Computed values

formula; system; theory; remark; harmonic wavenumber [cm-1]
α-cristobalite SiO2(101) with 4.9 single silanols per nm²; loss peak (mostly the antisymmetric C-H stretch of CH3 bonded to Si) in the infrared difference spectrum (after less before, reacting groups only, field normal to the surface, 20 cm-1 line width) of the step O-SiMe3* + BCl3 → O-BCl2* + SiMe3Cl (earlier: SiMe3(NMe2) binds at O-H and loses NMe2 as HNMe2), 1.6 nm² cell; r2SCAN+rVV10; "such values missed their lab check in r2SCAN+rVV10; the product may have lower forms"; 3097